| Formula | Case | Theory | Remark | Reaction energy with the products still adsorbed, referenced to the separated reactants [eV] |
|---|---|---|---|---|
| bare Ru(0001) | reaction AlEt3 → AlEt2* + Et* (AlEt3 = triethylaluminium) at a full inhibitor layer of (dimethylamino)trimethylsilane (bound by SiMe3(NMe2) → SiC5H14N* + ½ H2; 1.9 per nm²), 1.57 nm² cell | rev-vdW-DF2//r2SCAN+rVV10 | not checked against measurements; the inhibitors move aside, over an unknown barrier | -1.06 |